Simulation summary

Q: What does optB88-vdW//rev-vdW-DF2 give for the reaction TiF4* + SiH3* → TiF3* + SiH3F* on Si-terminated C49-TiSi2(021) (axes a < c < b) (remark: this method puts whole depositions too far uphill; the surface itself rearranges)?
A: The surface reaction energy ΔE, each adsorbate in its own cell is -0.14 eV.

Task: estimate the PBEsol on r2SCAN geometries result for an additional rhodium atom in the amorphous SiO2 matrix (defect charge 0, energetically preferred site of each cell, arithmetic mean over cells) (remark: not checked against measurements; a learned potential made the glass).
Answer: heat of solution relative to bulk Rh 4.26 eV and E_sol (ref. free Rh atom) -2.41 eV

Task: estimate the HSE06-D3//r2SCAN+rVV10 result for ZrCl4 on amorphous Al2O3 with 7.2 OH/nm² (undissociated, 0.90 molecules/nm²) (remark: not checked against measurements; one small patch, and a learned potential made the glass; the surface is metastable, as it has a lower form; a bond of the surface opens).
Answer: electronic adsorption energy ΔE_ads, exothermic negative -2.76 eV

Task: estimate the transition-state theory on optB88-vdW//r2SCAN+rVV10 result for MoCl5 adsorbed on a full inhibitor layer of 1,2,4-triazole (bound by triazole + OH* → C2H2N3* + H2O; 3.4 per nm²) on amorphous SiO2 film surface with an areal OH density of 4.1/nm² (at a gas pressure of 10 Pa, in a 1.45 nm² simulation cell) (remark: not checked against measurements; one patch of a glass that a learned potential made; the slab has a lower form; with estimated vibrations).
Answer: log10 of the equilibrium fractional coverage of the molecular (non-dissociated) precursor state at 400 °C, ignoring its reactions -3.3

Q: What does RPBE//rev-vdW-DF2 give for the reaction CH3NH2* → CH2NH2* + H* on Si-terminated ZrSi2(021) (axes c < a < b)?
A: The forward activation barrier from the adsorbed reactant is 1.42 eV and the transition-state energy referenced to the vapour-phase reactant is 0.96 eV.

Q: What does r2SCAN+rVV10 give for polar orthorhombic (Pca21) ZrO2 with Ti on 6.25% of the cation sites ((111) film, +2% biaxial strain, one Zr30Ti2O64 SQS)?
A: The effective coordination of Ti atoms is 5.4, the average first-shell bond length of Ti is 1.978 Å, the effective coordination of Zr atoms is 6.5, the average first-shell bond length of Zr is 2.146 Å, the effective coordination of O atoms is 3.2 and the average first-shell bond length of O is 2.133 Å.

Task: estimate the DFT-r2SCAN result for an O atom (bonded to 1 Ga and 2 Zn at 1.84 to 1.99 Å) in amorphous Ga-Zn oxide (Ga:Zn = 1:2) (defect-free, quenched sample 1) (remark: such values missed their lab check; a learned potential made the glass).
Answer: ¹⁷O NMR quadrupolar coupling parameter C_Q 3.53 MHz and ηQ 0.49

Task: estimate the rev-vdW-DF2//r2SCAN+rVV10 result for 2D MoS2 (one monolayer thick) after swapping 5.7 S atoms per square nanometre for F (simulation cell with a 1.40 nm² cross-section parallel to the surface) (remark: a rebuilt layer, which a real surface needn't reach).
Answer: shift of the vacuum level from the unmodified surface, relative to the potential deep in the slab -0.20 eV

Q: What does B2GP-PLYP-D3(BJ)//ωB97X-D3(BJ) give for the gas-phase dissociation MoFCl5 → MoCl5 + F (remark: not checked against measurements)?
A: The bond dissociation energy D_0 is 2.99 eV.

Task: estimate the scalar-relativistic ωB97M-V result for a neutral Sn atom interacting with a neutral Re atom in vacuum (lowest potential curve found, separated-atom asymptote set to zero) (remark: not checked against measurements; lacks spin-orbit coupling, which matters here).
Answer: interaction energy ΔE_int at 1.8 Å 8.638 eV, interaction energy ΔE_int at 2 Å 2.108 eV, interaction energy ΔE_int at 2.2 Å -0.572 eV and interaction energy ΔE_int at 2.4 Å -1.437 eV

Task: estimate the DFT-PBEsol result for diffusion of the Al vacancy along the coincidence interface of NiAl(110) with Ta-terminated WC-type TaN(0001) (13:20 heterointerface supercell, azimuthal angle 16.1°, misfit strain of 1.5% and -0.6% accommodated in TaN) (remark: the same calculation in r2SCAN missed its lab check; an idealized interface; may depend on the cell's width).
Answer: migration barrier Em, [001] direction 2.39 eV, migration barrier Em, [1-10] direction 2.39 eV, lowest-direction migration energy relative to bulk 0.49 eV and migration barrier in the easiest direction minus the bulk's, plus the segregation energy -0.79 eV

Q: What does DFT-r2SCAN give for wurtzite GaN co-doped with Zn (16.7% of cation sites) and Zr (16.7% of cation sites) ((0001) film, -2% biaxial strain, one Ga32Zn8Zr8N48 SQS) (remark: not checked against measurements)?
A: The clamped static relative permittivity perpendicular to the c axis is 11.01 and the εzz (static, z ∥ c) at constant strain is 13.44.

Q: What does ωB97M-V/SMD//B3LYP-D4 with no outer waters give for the substitution of C3H4O4 for H2O in aqueous [TiO(H2O)5]²⁺ to form [TiO(C3H4O4)(H2O)4]²⁺ (ligand, in any protonation state: malonate) (remark: not checked against measurements, and ωB97M-V/SMD's mean absolute error on binding constants is 8.1 log units)?
A: The logarithm of the equilibrium constant (log_10 K) at 25 °C is -2.3 and the standard reaction free energy ΔG° at 25 °C is 13.3 kJ/mol.

Q: What does rev-vdW-DF2 give for PO adsorbed at the (011) face of PtSi with Si termination (axis convention b < a < c)?
A: The closest O(ads)–Si(surf) contact is 1.69 Å, the closest P(ads)–Si(surf) contact is 2.35 Å, the closest P(ads)–Pt(surf) contact is 2.49 Å and the d_O–P of the adsorbed species is 1.70 Å.

Q: What does PBEsol ΔSCF on r2SCAN+rVV10 geometries give for an N atom (in C8H24N4Ta; bonded to 2 C and Ta) of the adsorbed product of the step Ta(NMe2)5 → Ta(NMe2)4* + NMe2* on adsorbate-free Mo(110) (adsorption density 0.89 nm⁻²) (remark: not checked against measurements; the product may have lower forms; the hole is probably overscreened in this small cell; a charge-transfer final state, so the main line may lie higher)?
A: The N 1s CLS vs. the average over distinct N sites bonded to 2 C and Ta in gaseous pentakis(dimethylamido)tantalum(V), aligned to the vacuum level by adding the adsorbate-free slab's work function is 0.46 eV.

Q: What does ωB97M-V without VV10//ωB97X-D3(BJ) give for gaseous Cp (name: cyclopentadienyl radical) (remark: not checked against measurements)?
A: The orientationally averaged static electronic polarizability is 8.42 Å³.

Task: estimate the scalar-relativistic MP2 result for an isolated pair of neutral H and Al atoms (lowest electronic state found, relative to the separate atoms) (remark: not checked against measurements).
Answer: interaction energy ΔE_int at 0.05 Å 2741.2 eV, interaction energy ΔE_int at 0.07 Å 1769.0 eV, interaction energy ΔE_int at 0.1 Å 1072.5 eV, interaction energy ΔE_int at 0.125 Å 762.1 eV, interaction energy ΔE_int at 0.15 Å 564.0 eV and interaction energy ΔE_int at 0.2 Å 335.4 eV

Q: What does RPBE on r2SCAN+rVV10 geometries give for a ferroelectric Pca2_1 Hf0.5Zr0.5O2(001) film sandwiched between W(110) electrodes under short-circuit conditions (8 cation monolayers of ordered alloy, misfit taken up by straining the bcc W, abrupt interfaces, no domain walls, 1/6 ML of O added at the top interface (ML = one per outermost cation), upward polarization referred to cubic fluorite) (remark: not checked against measurements)?
A: The out-of-plane electric field Ez inside the film (negative if antiparallel to P) is 1.4 MV/cm.

Q: What does optB88-vdW//rev-vdW-DF2 give for the reaction 3 Ni(CH2CHCH2)2(g) + SiH4(g) → Ni3Si(s) + 5 CH3CHCH2(g) + CH2CCH2(g) (remark: this method missed its lab check, putting depositions too far uphill)?
A: The electronic reaction energy ΔEr is -4.89 eV, the free energy change of the reaction at 200 °C, 1 bar of each gas is -6.47 eV, the free energy change of the reaction at 300 °C, 1 bar of each gas is -6.85 eV and the free energy change of the reaction at 400 °C, 1 bar of each gas is -7.23 eV.

Task: estimate the optB88-vdW//rev-vdW-DF2 result for HCN adsorbed on CoAl(110) exposing both Al and Co atoms (remark: the same calculation in rev-vdW-DF2 missed its lab check).
Answer: adsorbate binding energy (negative = attractive) -2.17 eV and formation energy relative to CH4(g), NH3(g) and H2(g) 0.93 eV

Task: estimate the transition-state theory on rev-vdW-DF2//r2SCAN+rVV10 result for the reaction [C2H3O2]* + Mo(NMe2)4 → NMe2* + [C2H3O2]Mo(NMe2)3 (Mo(NMe2)4 = tetrakis(dimethylamido)molybdenum) at a full inhibitor layer of acetic acid (bound by AcOH + NH2* → C2H3O2* + NH3; 4.3 per nm²), less one molecule per cell, on amorphous Si3N4 with 4.3 NH2 and 4.3 NH per nm² (1.16 nm² cell, gas at 10 Pa) (remark: not checked against measurements; an unconfirmed saddle; its edge-sharing tetrahedra may be unusually reactive; one patch of a glass that a learned potential made; the slab has a lower form; with estimated vibrations).
Answer: log10 of the rate constant from the adsorbed state in s⁻¹ at 250 °C -12.8

Q: What does LAK on r2SCAN geometries give for an O atom (bonded to 3 Ga at 1.86 to 1.89 Å) (the higher in coupling of 2 such) in In-Ga-Zn oxide (amorphous, 1:3:2 metal atomic ratio) (quenched structure 4, no defects) (remark: such values missed their lab check; a learned potential made the glass)?
A: The ¹⁷O NMR quadrupolar coupling parameter C_Q is 5.83 MHz.

Task: estimate the optB88-vdW//r2SCAN+rVV10 result for bis(tert-butylimido)bis(dimethylamido)molybdenum adsorbed on a full inhibitor layer of 3-hexyne (bound by hexyne → C6H9* + ½ H2; 2.8 per nm²), less one molecule per cell, on clean TiN(100) (cell footprint 1.78 nm²) (remark: not checked against measurements).
Answer: adsorption energy for molecular (undissociated) adsorption, negative if favourable -1.32 eV

Q: What does PBE0-D3(BJ)//ωB97X-D3(BJ) give for the gas-phase dissociative electron attachment e⁻ + GeF3I → GeF3⁻ + I (remark: not checked against measurements)?
A: The reaction threshold energy from thermochemistry at 0 K is -0.93 eV.

Q: What does LAK + Boltzmann transport with a constant mean free path give for ScNi2 [Fd-3m] (r2SCAN structure) (remark: the same calculation in r2SCAN missed its lab check)?
A: The apparent carrier concentration from the magnitude of the mean Hall coefficient at 295 K is 7.58 ×10²² cm⁻³ and the Hall mobility per nm of mean free path at 295 K is 0.642 cm2/V·s.

Task: estimate the r2SCAN with half a core hole result for an O atom (neighbours Ga at 1.86 Å (which has 5 O), Ga at 1.88 Å (4 O), Ga at 1.90 Å (5 O)) in amorphous-phase Ga2O3 (lower-energy rearrangement of defect-free quenched sample 4, with a broadening of 1 eV, photon energies calibrated to the peak measured for ZnO) (remark: such values missed their lab check; a learned potential made the glass).
Answer: energy of the 5th of 5 peaks in the oxygen K-edge X-ray absorption spectrum 545.1 eV

Q: What does PBE0-D3(BJ)//ωB97X-D3(BJ) give for the gas-phase dissociative ionization e⁻ + BH2(NEtMe) → BH2⁺ + NEtMe + 2 e⁻ (remark: not checked against measurements)?
A: The reaction threshold energy from thermochemistry at 0 K is 13.90 eV.

Q: What does DLPNO-CCSD(T)/CBS//B3LYP-D4 plus ωB97M-V/SMD solvation give for the reaction in water of the HF2⁻ anion with the silicon nitride model compound Si(NH2)F2-NHSiH3 to break the Si–N bond (3 added explicit waters, c(etchant) = 1 mol/L, along the associative path) (remark: this method missed its lab check; the change with temperature is unreliable; ωB97M-V's Si-N barriers are far below those from measured etch rates)?
A: The log10 of the Eyring rate constant per bond (s⁻¹) at 80 °C and 1 M etchant is 6.0.

Task: estimate the r2SCAN with semicore states result for an O atom (bonded to 1 In, 2 Ga and 1 Zn at 1.86 to 2.22 Å) in amorphous InGaZnO4 quenched at 270 K/ps (quenched structure 1, no defects) (remark: such values missed their lab check; a learned potential made the glass).
Answer: ¹⁷O NMR quadrupolar coupling parameter C_Q -3.64 MHz

Task: estimate the optB88-vdW//r2SCAN+rVV10 result for the reaction Si-H* + HfCl4 → Si-Cl* + HfHCl3 on 2×1-reconstructed Si(100) with both atoms of each dimer terminated by one H apiece (cell footprint 1.18 nm²) (remark: not checked against measurements).
Answer: ΔE, separated reactants → adsorbed products 0.40 eV, ΔE, separated reactants → separated products 1.10 eV and product desorption energy 0.70 eV

Q: What does DLPNO-CCSD(T)/CBS//B3LYP-D4 plus ωB97M-V/SMD solvation with no outer waters and a literature proton hydration energy give for the solution equilibrium C3H4N2 ⇄ C3H3N2⁻ + H⁺ (solvent: water) (ligand, in any protonation state: pyrazole) (remark: the same calculation in ωB97M-V/SMD missed its lab check; the method's mean absolute error on like measurements is 3.2 log units)?
A: The ionisation constant pKa at 25 °C is 19.5.

Q: What does DFT-r2SCAN give for a sodium dopant on a gallium site in alpha-gallium mononitride (remark: the spin is unsure)?
A: The number of unpaired electrons (q = +1) is 3, the number of unpaired electrons (q = 0) is 2, the number of unpaired electrons (q = -1) is 1 and the number of unpaired electrons (q = -2) is 0.0.